Task: estimate the r²SCAN+rVV10 result for the reaction Al(NMe3)2* + 3 F* → AlF3(NMe3)2(g) at the added Al atom (originally bonded to 5 F) on (01-12) face of α-AlF₃ after addition of one AlF₃ formula unit (lateral cell area of 1.92 nm²) (remark: not checked against measurements; a state may be metastable).
Answer: E_des of the etch product 2.62 eV

Task: estimate the r²SCAN-D4//ωB97X-D3(BJ) result for the gas-phase dissociative ionization e⁻ + tBuCOOH → CH3C(CH2)(CH3)C(O)OH⁺ (rearranged) + H + 2 e⁻ (parent molecule: pivalic acid).
Answer: 0 K thermochemical threshold energy 10.78 eV

Task: estimate the r²SCAN+rVV10 result for O₂ on monoclinic HfO₂(001) after fluorination to 7.6 bridging F per square nanometre (adsorbed as the whole molecule, 0.95 per square nanometre) (remark: one of several forms of this termination; the surface is metastable, as it has a lower form).
Answer: slab deformation energy 0.02 eV, adsorbate contribution to the deformation energy 0.00 eV, interaction energy of the deformed adsorbate and surface -0.31 eV, ΔEc,nl on adsorption (nonlocal dispersion term) -0.14 eV, ΔZPVE upon adsorption 0.03 eV and maximum adsorbate vibrational wavenumber (harmonic approximation) 1617 cm^-1

Task: estimate the rev-vdW-DF2 result for an ordered monolayer of the silanetriol C7H10O3Si (O-H* + R-Si(OH)3 → O-Si(OH)2R* + H2O, R = benzyl) on (101) face of α-cristobalite (SiO₂) bearing 4.9 single silanol groups per square nanometre (2.45 molecules/nm², 1 per cell) (remark: not checked against measurements; the silanes aren't cross-linked).
Answer: SAM formation energy per molecule vs the unfunctionalized surface and gas-phase precursor (negative if exothermic) -1.11 eV and energy change per unit area on reaction of the gas with the uncoated surface (negative if energy is released) -2.7 eV/nm²

Q: What does r2SCAN meta-GGA give for Bi on Ga's site in alpha-Ga2O3 [R-3c]?
A: The no. of unpaired e⁻ (charge +2) is 0.0, the no. of unpaired e⁻ (charge +1) is 1, the no. of unpaired e⁻ (charge 0) is 0.0 and the Bi local moment for q = +1 (PAW sphere) is 0.14 μB.

Task: estimate the DFT (PBEsol) result for Cl at the Σ5 (001) twist grain boundary in fcc Rh (one solute atom per 0.72 nm²) (remark: the same calculation in r2SCAN missed its lab check).
Answer: energy change on moving the solute from a substitutional site in bulk Rh to the most stable segregation site -1.49 eV

Task: estimate the DFT-LDA result for wurtzite-structure GaN containing 33.3 at.% magnesium and 16.7 at.% tantalum relative to total cations (fully relaxed, single Ga₂₄Mg₁₆Ta₈N₄₈ SQS, single domain) (remark: the same calculation in r2SCAN+rVV10 missed its lab check).
Answer: piezoelectric charge constant d33 16.7 pm/V, piezoelectric charge constant d31 -5.8 pm/V, piezoelectric charge constant d15 -3.3 pm/V and d33,f with in-plane substrate clamping, along c 10.39 pm/V

Q: What does r²SCAN+rVV10 give for the originally bare (0001) face of alpha-Al₂O₃ after uptake of 0.7 HBr molecules per square nanometer (lateral cell area of 1.37 nm²)?
A: The vacuum level shift relative to the unmodified surface, referenced to the electrostatic potential deep in the slab is 0.69 eV.

Q: What does LAK on r²SCAN geometries give for 3C-SiC (F-43m) with N on 0.926% of the C sites (4.5×10²⁰ cm⁻³) (periodic array of neutral dopants, at the undoped r2SCAN lattice, no spin-orbit coupling) (remark: not checked against measurements)?
A: The EV(doped) − EV(undoped) with the host cores aligned is -0.017 eV, the unfolded spectral weight of the valence band maximum is 98 %, the N share of the VB edge is 0.2 %, the energy shift of the bottom of the conduction band on doping, with the cores of the host atoms lined up is -0.038 eV, the spectral weight PKm(k) of the conduction band edge state is 99 % and the projection of the CBM state onto N is 0.5 %.

Q: What does transition-state theory on r²SCAN+rVV10 give for the reaction MoCl5 → MoCl4* + Cl* at a full inhibitor layer of methanethiol (bound by MeSH → CH3S* + ½ H2; 6.2 per nm²) on pristine (100) surface of TiN (in-plane cell area 1.78 nm², pressure of the gas 10 Pa) (remark: not checked against measurements; from a constrained structure, not a true saddle; its electronic state is in doubt; the adsorbed precursor is ionized, so this holds only at about one per cell; the rate leaves out the wait in a deeper state, so may be far too fast; the top may be a constrained point on the way into the layer; with estimated vibrations)?
A: The Arrhenius activation energy of the surface reaction starting from the adsorbed state at 400 °C is 0.35 eV, the log10 of the prefactor of the reaction from the adsorbed state in s⁻¹ at 400 °C is 12.2, the log10 of the rate constant from the adsorbed state in s⁻¹ at 400 °C is 9.5 and the log10 of the forward turnover frequency in s⁻¹ at 400 °C, neglecting the reverse reaction is 4.1.

Task: estimate the RPBE result for an N DB with three Ga back bonds near the Si₃N₄/Al₀.₂₅Ga₀.₇₅N interfaces on the polar faces (0.9 Å into the Al0.25Ga0.75N from interface 2, the N face, (000-1), of Al0.25Ga0.75N against Si3N4, total charge 0, reaction: N• + H2 → N-H + H) (remark: one path at one site in one model; the released atom ends up bonded, not free; not checked against measurements).
Answer: FS energy referenced to the separated reactants, neutral dangling bond and gas-phase H₂ 0.17 eV and reaction energy referenced to isolated reactants, with the products fully separated 0.31 eV

Q: What does harmonic transition-state theory on r²SCAN+rVV10//rev-vdW-DF2 give for the reaction Cu(acac)* + O* → Cu* + CH3C(O)2CHC(CH3)O* on Cu(111) (acac: acetylacetonate) (remark: the same calculation in rev-vdW-DF2 missed its lab check on barriers; the saddle is only one stage's, and another may be higher; DFT didn't follow the whole path)?
A: The base-10 logarithm of the per-site forward rate constant in s⁻¹ at 200 °C and unit coverages is -1.0, the base-10 logarithm of the per-site forward rate constant in s⁻¹ at 300 °C and unit coverages is 1.0, the base-10 logarithm of the per-site forward rate constant in s⁻¹ at 400 °C and unit coverages is 2.5 and the lg(k_rev/s⁻¹) at 300 °C, site-normalised, unit coverages is 9.4.